First-principles data

According to HSE06 on r2SCAN geometries, an O atom (bonded to 3 In and 1 Ga; 3.91 Å from the defect) at interstitial H (charge +1; as a hydroxyl; nearest metals In at 2.6 Å, Ga at 2.6 Å, Ga at 2.7 Å, In at 2.9 Å and In at 2.9 Å) in indium gallium oxide (amorphous, 3 In per 1 Ga) (remark: such values missed their lab check; a learned potential made the glass) has a ¹⁷O C_Q of -2.11 MHz. According to r2SCAN-D4/SMD//B3LYP-D4, HF2⁻-mediated Si–O bond scission in aqueous SiF3-OSn(OH)3 (a molecular model of tin silicate) (3 additional explicit water molecules, 1 M etchant, associative mechanism) (remark: this method missed its lab check; another path, with a much lower barrier, may be taken instead; the metal has fewer neighbors than in many solids, so may react far more easily than its film; the metal may hold too few waters; forms with a further bridge, which can be much lower, were left out) has an overall free-energy barrier ΔG‡ (25 °C, largest climb from the reactants or any earlier minimum) of 27.2 kJ/mol and a log10 of the pseudo-first-order Eyring rate constant per bond in s⁻¹ at 25 °C and 1 mol/L etchant of 8.0. According to B3LYP-D4/C-PCM, the transition state in the aqueous cleavage of the Al-O bond of Al(OH)2(H2O)-OSi(OH)3 (a cluster model of a silicate of Al) by OH⁻ (3 further explicit waters, etchant at 1 mol/L, hydrolysis; at this point: Al-O breaks) has a length of the Al–O bond to the leaving group of 2.424 Å and an abs(ν_imag) of 50 cm^-1. At the r2SCAN level, an O atom (bonded to 2 In and 2 Ga; 3.31 Å from the defect) at an O vacancy holding one H (charge -1; as H on metal; the missing O was bonded to 1 In and 2 Ga; nearest metals Ga at 1.6 Å, In at 1.7 Å, Ga at 2.2 Å, Ga at 3.3 Å and In at 3.4 Å) in indium gallium oxide (amorphous, 1 In per 5 Ga) (remark: not checked against measurements; a learned potential made the glass; metals trap two of the electrons, and in HSE06 such forms are almost never as stable as charge +1; includes a lasting rearrangement of the glass; without the cell's charged background, about 0.2 eV higher per unit of positive charge; with the core hole its sign may differ) shows an initial-state O 1s binding energy relative to the average for oxygen in the defect-free film of 0.24 eV and a defect-induced initial-state shift in the O 1s binding energy of the same atom of -0.20 eV. According to HSE06 ΔSCF on r2SCAN+rVV10 geometries, a Cl atom (bonded to 2 Hf of the surface) of reacted GeCl4 (split into Cl3Ge (on Hf and O) and Cl (on Hf)) on bare m-HfO2(-111) surface (coverage 0.76 × 10¹⁴ cm⁻²) (remark: its lab check passed, but had no case like this; other products may be lower) has a binding energy E_b of the chlorine 2p3/2 level with respect to the vacuum level of the surface without adsorbates (calibrated to one measured line) of 203.51 eV. At the PBEsol level, B3-type Zn0.67Mg0.33O:Zr with cation-site occupancies of 4.17% Zr and 4.17% compensating vacancies (zero stress, one Zn28Mg16Zr2O48 special quasirandom structure (SQS)) (remark: not checked against measurements) shows a total energy difference with respect to the wurtzite phase of 33.5 meV per formula unit. According to rev-vdW-DF2, Ta(CH3O)5(NH3)* → Ta(CH3O)5(NH2)* + H* on the N-terminated ε-TaN(10-11) surface (remark: this method missed its lab check; the barrier may be too low, as DFT didn't follow the whole path) has a barrier height from the adsorbed reactant to the transition state of 1.15 eV. At the r2SCAN+rVV10 level, one He atom in boron-doped amorphous silica (4 B per 15 Si, Si30B8O72 supercell) (at one cell's bottleneck, in a ring of 8 Si, 2 B and 10 O atoms, centred 1.99 Å from the nearest atom of the undisturbed glass, closest contact He to O 2.23 Å, at the transition state) (remark: the glass is a bond-switching model) shows a net atomic charge on He (Bader) of -0.02 e, a largest single-atom displacement of the glass network of 0.36 Å and an energy cost of deforming the glass of 0.10 eV. According to r2SCAN+rVV10, the reaction AsH2C(CH3)3(g) → AsHC(CH3)3* + H* (dissociative adsorption) at the two atoms of one dimer (bare As and bare As) on clean (001) surface of InAs in the β2(2×4) structure (first-layer dimer, supercell area 2.96 nm²) (remark: this method missed its lab check on barriers; the adsorbed state is at another site) has an activation energy with respect to the adsorbed reactant of 1.47 eV. At the RPBE on PBEsol geometries level, Ti-site Mo at an ⟨a⟩ edge dislocation of the prismatic slip system in Ti (P63/mmc, No. 194) (slip vector 1/3⟨11-20⟩, slip plane (1-100), dislocation line parallel to [0001], linear defect density 1 per 9.2 Å) (remark: the same calculation in r2SCAN missed its lab check in other metals) shows a defect–dislocation binding energy, positive for attraction of 0.77 eV. At the DD-PBE0 on HSE06 geometries level, Fe replacing Si (Fe_Si) in zinc blende Si0.5Ge0.5 (an ordered alloy, charge -2, spin 2, about Td symmetry, nucleus: Ge with 4 Si at 2.40 Å, 9.09 Å from the atom with the most spin, mean of 12 alike) shows an atomic spin population (Voronoi partitioning) of -0.002 electrons. According to r2SCAN, Si2Ta (P6222, No. 180) (C40, [01-10](0001) shear, all other σ_ij = 0) (remark: not checked against measurements) has a shear strain (engineering) at peak stress of 19.2 %.